Q: What does r²SCAN give for NiRh2 (P4/nmm)?
A: The Fermi-level density of states is 1.16 per eV per atom.

Task: estimate the r²SCAN result for Ti₂Mn₃Ru (P6₃/mmc, #194).
Answer: Fermi-level density of states 0.52 per eV per atom

Task: estimate the r²SCAN result for ZrRhIn₂ (I4/mmm, #139).
Answer: Fermi-level density of states 0.65 per eV per atom

Q: What does r²SCAN give for ScPdSn2 (P4/mmm)?
A: The Fermi-level density of states is 0.47 per eV per atom.

Task: estimate the r²SCAN result for Ag₃Zn₂Al₆ (R3̄m, #166).
Answer: Fermi-level density of states 0.31 per eV per atom

Q: What does r²SCAN give for phi-AgIn₂?
A: The Fermi-level density of states is 0.38 per eV per atom.

Q: What does r²SCAN give for Zr₃Co₂Sn₃ (Cmcm, #63)?
A: The Fermi-level density of states is 0.77 per eV per atom.

Q: What does r²SCAN give for Ba₂Ca₃Pt₂ (C2/m, #12)?
A: The Fermi-level density of states is 0.52 per eV per atom.